Simulation summary

bare TiN(100) surface, MoCl5 adsorbed, 1.16 nm² supercell
functional: r2SCAN+rVV10
Δμ_z of the cell on adsorption, with z along the outward normal and positive meaning positive end outward: -1.54 e Å
work function change upon adsorption: 2.36 eV
zero-point energy correction to the adsorption energy: 0.04 eV
ΔS_ads^harm at 250 °C, 1 bar: -214 J/(mol K)

OH-terminated amorphous SiO₂ (4.1 OH nm⁻²), phenylphosphonic acid adsorbed, 1.45 nm² supercell
functional: r2SCAN+rVV10
remark: one patch of a glass that a learned potential made; the slab has a lower form
Δμ_z of the cell on adsorption, with z along the outward normal and positive meaning positive end outward: -0.03 e Å
zero-point energy correction to the adsorption energy: 0.08 eV
ΔS_ads^harm at 250 °C, 1 bar: -225 J/(mol K)

amorphous HfO2 with 6.7 OH per nm², H2O adsorbed on a full inhibitor layer of hexamethyldisilazane (bound by SiMe3(NHSiMe3) + H* → SiC3H9* + SiC3H11N; 2.5 per nm²), 1.19 nm² cell
functional: r2SCAN+rVV10
remark: one patch of a glass that a learned potential made
Δμ_z of the cell on adsorption, with z along the outward normal and positive meaning positive end outward: -0.02 e Å
zero-point energy correction to the adsorption energy: 0.11 eV
ΔS_ads^harm at 250 °C, 1 bar: -153 J/(mol K)

AlN(0001) with three NH₂ and one NH₃ per four surface Al atoms, bis(ethylbenzene)molybdenum adsorbed, 1.00 nm² supercell
functional: r2SCAN+rVV10
remark: the polar slab has an unscreened field
Δμ_z of the cell on adsorption, with z along the outward normal and positive meaning positive end outward: -0.03 e Å
zero-point energy correction to the adsorption energy: 0.01 eV
ΔS_ads^harm at 250 °C, 1 bar: -191 J/(mol K)

OH-terminated amorphous Ta₂O₅ (4.7 OH nm⁻²), bis(ethylcyclopentadienyl)ruthenium adsorbed, 1.27 nm² supercell
functional: r2SCAN+rVV10
remark: one patch of a glass that a learned potential made; the slab has a lower form
Δμ_z of the cell on adsorption, with z along the outward normal and positive meaning positive end outward: 0.16 e Å
zero-point energy correction to the adsorption energy: 0.04 eV
ΔS_ads^harm at 250 °C, 1 bar: -188 J/(mol K)

amorphous Si3N4 with 4.3 NH2 and 4.3 NH per nm², 2,2,6,6-tetramethyl-3,5-heptanedione (enol) adsorbed, 2.33 nm² cell
functional: r2SCAN+rVV10
remark: one patch of a glass that a learned potential made; the slab has a lower form
Δμ_z of the cell on adsorption, with z along the outward normal and positive meaning positive end outward: 0.42 e Å
zero-point energy correction to the adsorption energy: 0.04 eV
ΔS_ads^harm at 250 °C, 1 bar: -190 J/(mol K)

model native oxide of Cu: Cu₂O(100), bridging OH coverage 5.6 per nm², bis(dimethylamino)dimethylsilane adsorbed, 1.43 nm² supercell
functional: r2SCAN+rVV10
Δμ_z of the cell on adsorption, with z along the outward normal and positive meaning positive end outward: 0.49 e Å
zero-point energy correction to the adsorption energy: 0.07 eV
ΔS_ads^harm at 250 °C, 1 bar: -215 J/(mol K)

amorphous Si2N2O with 1.7 NH2, 3.4 OH and 3.4 NH per nm², tetrakis(dimethylamido)hafnium adsorbed, 1.18 nm² cell
functional: r2SCAN+rVV10
remark: crowded by its periodic images; one patch of a glass that a learned potential made; the adsorbed molecule has a nearly broken bond; the slab has a lower form
Δμ_z of the cell on adsorption, with z along the outward normal and positive meaning positive end outward: 0.22 e Å
zero-point energy correction to the adsorption energy: 0.22 eV
ΔS_ads^harm at 250 °C, 1 bar: -316 J/(mol K)

hydroxylated monoclinic ZrO₂(-111) with 4.5 bridging OH nm⁻², pyridine adsorbed, 1.33 nm² supercell
functional: r2SCAN+rVV10
remark: includes a rearrangement of the surface
Δμ_z of the cell on adsorption, with z along the outward normal and positive meaning positive end outward: 0.53 e Å
zero-point energy correction to the adsorption energy: 0.06 eV
ΔS_ads^harm at 250 °C, 1 bar: -168 J/(mol K)

clean W(110), dichlorobis(cyclopentadienyl)hafnium adsorbed, 1.13 nm² supercell
functional: r2SCAN+rVV10
remark: the adsorbed molecule has a nearly broken bond
Δμ_z of the cell on adsorption, with z along the outward normal and positive meaning positive end outward: 0.95 e Å
work function change upon adsorption: -1.53 eV
zero-point energy correction to the adsorption energy: -0.25 eV
ΔS_ads^harm at 250 °C, 1 bar: -209 J/(mol K)

amorphous Al2O3 with 7.2 F per nm², HfCl4 adsorbed, 1.11 nm² cell
functional: r2SCAN+rVV10
remark: includes a rearrangement of the surface; one patch of a glass that a learned potential made; the slab has a lower form
Δμ_z of the cell on adsorption, with z along the outward normal and positive meaning positive end outward: -0.32 e Å
zero-point energy correction to the adsorption energy: 0.04 eV
ΔS_ads^harm at 250 °C, 1 bar: -192 J/(mol K)

clean Ru(0001), H2O adsorbed on a full inhibitor layer of bis(dimethylamino)dimethylsilane (bound by SiMe2(NMe2)2 → SiC6H17N2* + ½ H2; 1.9 per nm²), 1.57 nm² supercell
functional: r2SCAN+rVV10
remark: the reference surface relaxed to a lower form
Δμ_z of the cell on adsorption, with z along the outward normal and positive meaning positive end outward: -0.13 e Å
work function change upon adsorption: 0.15 eV
zero-point energy correction to the adsorption energy: 0.05 eV
ΔS_ads^harm at 250 °C, 1 bar: -123 J/(mol K)

bare Pt(111), MoF6 adsorbed, 1.07 nm² cell
functional: r2SCAN+rVV10
remark: a structure isn't fully relaxed
Δμ_z of the cell on adsorption, with z along the outward normal and positive meaning positive end outward: -0.30 e Å
work function change upon adsorption: 0.52 eV
zero-point energy correction to the adsorption energy: -0.01 eV
ΔS_ads^harm at 250 °C, 1 bar: -134 J/(mol K)

clean Cu(111), Co(CO)3(NO) adsorbed, 0.88 nm² supercell
functional: r2SCAN+rVV10
Δμ_z of the cell on adsorption, with z along the outward normal and positive meaning positive end outward: -0.14 e Å
work function change upon adsorption: 0.31 eV
zero-point energy correction to the adsorption energy: -0.05 eV
ΔS_ads^harm at 250 °C, 1 bar: -194 J/(mol K)

bare Co(0001), (ethylcyclopentadienyl)(pyrrolyl)ruthenium adsorbed, 0.84 nm² cell
functional: r2SCAN+rVV10
remark: crowded by its periodic images; the adsorbed molecule has a nearly broken bond
Δμ_z of the cell on adsorption, with z along the outward normal and positive meaning positive end outward: 0.83 e Å
work function change upon adsorption: -1.78 eV
zero-point energy correction to the adsorption energy: -0.09 eV
ΔS_ads^harm at 250 °C, 1 bar: -187 J/(mol K)

Si(100) (2×1) reconstructed surface with every dimer atom capped by one H, aniline adsorbed, 1.18 nm² supercell
functional: r2SCAN+rVV10
Δμ_z of the cell on adsorption, with z along the outward normal and positive meaning positive end outward: 0.04 e Å
zero-point energy correction to the adsorption energy: 0.02 eV
ΔS_ads^harm at 250 °C, 1 bar: -153 J/(mol K)